Calculated properties

HSE06 on r²SCAN+rVV10 geometries predicts that polar orthorhombic (Pca21) ZrO2 with Er on 6.25% of the cation sites and compensating vacancies on 1.56% of the O sites ((001) film at -2% biaxial strain, one quasi-random Zr30Er2O63 cell, uniform polarization reversal through the tetragonal structure) (remark: not checked against measurements) has an activation barrier for ferroelectric switching of 30.1 meV per formula unit.
LDA gives Hf0.5Zr0.5O2 in the polar orthorhombic Pca2_1 structure with La replacing 6.25% and Ce replacing 3.12% of the cations, charge-balanced by vacancies on 1.56% of the O sites (no applied stress, one quasirandom Zr15Hf14La2CeO63 supercell, single-domain homogeneous reversal by way of the T phase (P4_2/nmc)) (remark: not checked against measurements; the tetragonal structure is distorted) an activation barrier for ferroelectric switching of 40.6 meV per formula unit, an energy difference between the reversed and initial states at fixed dopant positions of 32.3 meV per formula unit and a ½ΔP on switching, c-axis component of 46.6 μC cm⁻².
r²SCAN predicts that polar orthorhombic (Pca21) ZrO2 with Tm on 6.25% of the cation sites and compensating vacancies on 1.56% of the O sites (no applied stress, one quasirandom Zr30Tm2O63 supercell, single-domain homogeneous reversal, Pbcm-mediated, O crossing from one side of the cation planes to the other) (remark: not checked against measurements) has an activation barrier for ferroelectric switching of 146.0 meV per formula unit, an energy difference between the reversed and initial states at fixed dopant positions of 2.3 meV per formula unit and a ½ΔP on switching, c-axis component of 67.7 μC cm⁻².
LDA gives polar orthorhombic (Pca21) ZrO2 with Sc on 6.25% of the cation sites and H on 3.12% of the anion sites (stress-free, one quasi-random Zr30Sc2O62H2 cell, uniform polarization reversal through the tetragonal structure) (remark: not checked against measurements) an activation barrier for ferroelectric switching of 35.7 meV per formula unit, an energy difference between the reversed and initial states at fixed dopant positions of 6.0 meV per formula unit and a ½ΔP on switching, c-axis component of 53.5 μC cm⁻².
LDA predicts that calcium-doped wurtzite Zn0.67Mg0.33O (4.17% of cation sites) (zero stress, one Zn30Mg16Ca2O48 SQS supercell, coherent switching path through the planar layered-hexagonal structure) (remark: not checked against measurements) has an activation barrier for ferroelectric switching of 49.4 meV per formula unit, an energy difference between the reversed and initial states at fixed dopant positions of 0.4 meV per formula unit and a ½ΔP on switching, c-axis component of 82.3 μC cm⁻².
r²SCAN+rVV10 gives polar orthorhombic HfO2 (space group Pca2_1) with 3.12% of the cations replaced by Sr and 6.25% by Ta (no applied stress, one quasirandom Hf29Ta2SrO64 supercell, single-domain homogeneous reversal by way of the T phase (P4_2/nmc)) (remark: not checked against measurements) an activation barrier for ferroelectric switching of 71.3 meV per formula unit, an energy difference between the reversed and initial states at fixed dopant positions of -5.9 meV per formula unit and a ½ΔP on switching, c-axis component of 53.9 μC cm⁻².
PBEsol predicts that polar orthorhombic (Pca21) Hf0.5Zr0.5O2 with N on 3.12% of the anion sites and compensating vacancies on 1.56% of the O sites ((111) film at +2% biaxial strain, one quasi-random Hf16Zr16O61N2 cell, uniform polarization reversal through the tetragonal structure) (remark: not checked against measurements) has an activation barrier for ferroelectric switching of 36.5 meV per formula unit, an energy difference between the reversed and initial states at fixed dopant positions of -4.3 meV per formula unit and a ½ΔP on switching, c-axis component of 45.2 μC cm⁻².
r²SCAN gives polar orthorhombic HfO2 (space group 29) with a cation-site Sn fraction of 6.25% (uniform cation-plane-crossing switching path through Pbcm (oxygen crosses), (111) film, ε_biax = 0%, one quasirandom Hf30Sn2O64 cell) (remark: not checked against measurements) an activation barrier for ferroelectric switching of 183.4 meV per formula unit, an energy difference between the reversed and initial states at fixed dopant positions of 0.1 meV per formula unit and a ½ΔP on switching, c-axis component of 71.2 μC cm⁻².
r²SCAN predicts that polar orthorhombic (Pca21) ZrO2 with La on 6.25% of the cation sites and compensating vacancies on 1.56% of the O sites ((001) epitaxial film, biaxial strain of -1%, alloy modelled by one Zr30La2O63 SQS, spatially uniform switching where the spacer layers turn polar and the polar layers turn into spacers) (remark: not checked against measurements) has an activation barrier for ferroelectric switching of 33.0 meV per formula unit, an energy difference between the reversed and initial states at fixed dopant positions of 27.6 meV per formula unit and a ½ΔP on switching, c-axis component of 39.1 μC cm⁻².
r²SCAN+rVV10 predicts that w-AlN with 8.33% As on the anion sublattice (homogeneous ferroelectric switching via the layered hexagonal (h-BN-like) state, Al48N44As4 supercell, zero external stress) (remark: not checked against measurements) has an activation barrier for ferroelectric switching of 363.4 meV per formula unit, an energy difference between the reversed and initial states at fixed dopant positions of 0.0 meV per formula unit and a ½ΔP on switching, c-axis component of 125.5 μC cm⁻².
PBEsol predicts that polar orthorhombic ZrO2 (space group Pca2_1) with 6.25% of the cations replaced by La and 6.25% by Ta ((001) film, εxx = εyy = +2%, single SQS cell (Zr28La2Ta2O64), lowest unconstrained switching pathway found, 32 f.u. switched) (remark: not checked against measurements; the path passes a structure below both polar states; its saddle is one of uniform reversal) has an activation barrier for ferroelectric switching of 7.8 meV per formula unit.
LDA gives polar orthorhombic ZrO2 (space group Pca2_1) with 3.12% of the cations replaced by Sr and 3.12% by Mo (no applied stress, one quasirandom Zr30SrMoO64 supercell, single-domain homogeneous reversal by way of the T phase (P4_2/nmc)) (remark: not checked against measurements) an activation barrier for ferroelectric switching of 27.7 meV per formula unit, an energy difference between the reversed and initial states at fixed dopant positions of -6.7 meV per formula unit and a ½ΔP on switching, c-axis component of 55.7 μC cm⁻².
PBEsol predicts that w-ZnO with 8.33% Y and 4.17% compensating vacancies on the cation sublattice (zero pressure, single Zn42Y4O48 SQS realization, lowest switching path found with all atoms free to move independently, 48 f.u.) (remark: not checked against measurements) has an activation barrier for ferroelectric switching of 52.2 meV per formula unit.
LDA gives polar orthorhombic Hf0.5Zr0.5O2 (space group Pca2_1) with 6.25% of the cations replaced by Ba and 12.5% by Nb (no applied stress, one quasirandom Hf13Zr13Nb4Ba2O64 supercell, single-domain homogeneous reversal by way of the T phase (P4_2/nmc)) (remark: not checked against measurements) an activation barrier for ferroelectric switching of 38.1 meV per formula unit, an energy difference between the reversed and initial states at fixed dopant positions of -18.3 meV per formula unit and a ½ΔP on switching, c-axis component of 56.9 μC cm⁻².
LDA gives w-Zn0.67Mg0.33O with 4.17% S on the anion sublattice (zero pressure, single Zn32Mg16O46S2 SQS realization, lowest switching path found with all atoms free to move independently, 48 f.u.) (remark: not checked against measurements) an activation barrier for ferroelectric switching of 59.0 meV per formula unit.
r²SCAN gives wurtzite AlN with 16.7% Zn and 16.7% Zr on the cation sublattice ((0001) film, εxx = εyy = +2%, single SQS cell (Al32Zn8Zr8N48), lowest unconstrained switching pathway found, 48 f.u. switched) (remark: not checked against measurements) an activation barrier for ferroelectric switching of 60.2 meV per formula unit.
r²SCAN gives polar orthorhombic ZrO2 (space group 29) with a cation-site Ce fraction of 12.5% ((111) film, εxx = εyy = -2%, single SQS cell (Zr28Ce4O64), lowest unconstrained switching pathway found, 32 f.u. switched) (remark: not checked against measurements) an activation barrier for ferroelectric switching of 8.8 meV per formula unit.
r²SCAN gives wurtzite AlN with 4.17% Ga and 4.17% Gd on the cation sublattice (zero stress, one Al44Ga2Gd2N48 SQS supercell, coherent switching path through the planar layered-hexagonal structure) (remark: not checked against measurements) an activation barrier for ferroelectric switching of 256.2 meV per formula unit and an energy difference between the reversed and initial states at fixed dopant positions of 0.9 meV per formula unit.
LDA predicts that Y,H-codoped polar orthorhombic Hf0.5Zr0.5O2 (Pca2₁) with Y on 3.12% of cation sites and H on 1.56% of anion sites (no applied stress, one quasirandom Zr16Hf15YO63H supercell, single-domain homogeneous reversal, Pbcm-mediated, O crossing from one side of the cation planes to the other) (remark: not checked against measurements) has an activation barrier for ferroelectric switching of 142.6 meV per formula unit, an energy difference between the reversed and initial states at fixed dopant positions of 0.6 meV per formula unit and a ½ΔP on switching, c-axis component of 66.4 μC cm⁻².
r²SCAN gives wurtzite AlN with Mg on 12.5% of the cation sites and compensating vacancies on 4.17% of the N sites (stress-free, one quasi-random Al42Mg6N46 cell, uniform polarization reversal through the layered hexagonal structure) (remark: not checked against measurements) an activation barrier for ferroelectric switching of 155.4 meV per formula unit and an energy difference between the reversed and initial states at fixed dopant positions of 11.5 meV per formula unit.
r²SCAN+rVV10 gives indium-doped wurtzite GaN (8.33% of cation sites) ((0001)-oriented film at +3% epitaxial strain, biaxial, one Ga44In4N48 special quasirandom structure, uniform switching through the hexagonal layered (h-BN-type) phase) (remark: not checked against measurements) an activation barrier for ferroelectric switching of 425.3 meV per formula unit, an energy difference between the reversed and initial states at fixed dopant positions of 0.0 meV per formula unit and a ½ΔP on switching, c-axis component of 120.5 μC cm⁻².
r²SCAN+rVV10 predicts that polar orthorhombic (Pca21) HfO2 with Y on 12.5% of the cation sites and compensating vacancies on 3.12% of the O sites ((001) epitaxial film, biaxial strain of +2%, alloy modelled by one Hf28Y4O62 SQS, spatially uniform switching where the spacer layers turn polar and the polar layers turn into spacers) (remark: not checked against measurements) has an activation barrier for ferroelectric switching of 43.0 meV per formula unit, an energy difference between the reversed and initial states at fixed dopant positions of 28.9 meV per formula unit and a ½ΔP on switching, c-axis component of 38.9 μC cm⁻².
r²SCAN predicts that polar orthorhombic Hf0.5Zr0.5O2 (space group Pca2_1) with 6.25% of the cations replaced by Sc and 3.12% by W (zero pressure, single Zr15Hf14Sc2WO64 SQS realization, lowest switching path found with all atoms free to move independently, 32 f.u.) (remark: not checked against measurements) has an activation barrier for ferroelectric switching of 41.6 meV per formula unit.
r²SCAN+rVV10 predicts that polar orthorhombic Hf0.25Zr0.75O2 (space group 29) with a cation-site Ti fraction of 3.12% (no applied stress, one quasirandom Zr24Hf7TiO64 supercell, single-domain homogeneous reversal by way of the T phase (P4_2/nmc)) (remark: not checked against measurements) has an activation barrier for ferroelectric switching of 46.0 meV per formula unit, an energy difference between the reversed and initial states at fixed dopant positions of 0.3 meV per formula unit and a ½ΔP on switching, c-axis component of 53.3 μC cm⁻².